DFT results

| Crystal | Space group | Case | Method | Result |
|---|---|---|---|---|
| cubic RuAg2Br6 | Fm-3m, cubic | same cell size and shape as K2RuBr6 | LAK | calculated band gap 0.00 eV |
| rhombohedral Al6GaP4As3 | R3m, rhombohedral | - | DFT (PBEsol) | volume 21.4 Å³/atom |
| triclinic CuLu3O6 | P-1, triclinic | under uniaxial strain of +3% in the [100] direction, other dimensions fixed | r2SCAN meta-GGA | energy relative to the unstrained cell 8.441 meV/atom; uniaxial stress, positive in tension 7.184 GPa |
| monoclinic LiO2 | P2_1/c, monoclinic | - | HSE06 hybrid DFT | calculated smallest direct gap 2.093 eV |